Calculated properties

At the r2SCAN+rVV10 level, the etch step NF3(g) → F (on 1 Zn) + NF2 (on 1 S) (NF3 breaking its N-F bond) on zb-ZnS(110), bare (in-plane supercell area: 1.22 nm2) shows a F-N distance at the transition state (a bond that the reaction breaks) of 1.82 Å and a lower bound on the transition state's imaginary frequency of 94 cm-1.
According to r2SCAN+rVV10, the etch step NF3(g) → F (on 2 Zr) + NF2 (near the surface, with no covalent bond to it) (NF3 breaking its N-F bond) on bare (001) surface of monoclinic ZrO$_{2}$ (in-plane supercell area: 1.07 nm2) (remark: the surface is metastable, as it has a lower form) has a F-N distance at the transition state (a bond that the reaction breaks) of 1.83 Å and a lower bound on the transition state's imaginary frequency of 406 cm-1.